Calculated properties

r²SCAN predicts that SrGe3S4 [Pm, No. 6] (at 300 K) has a κ_L ∥ a (within one 100 nm grain) of 1.0 W/(m K), a lattice thermal conductivity κ_L of an individual 100 nm crystallite along the b axis of 2.7 W/(m K) and an intragranular κ_lat along the c axis (grain size 100 nm) of 0.91 W/(m K).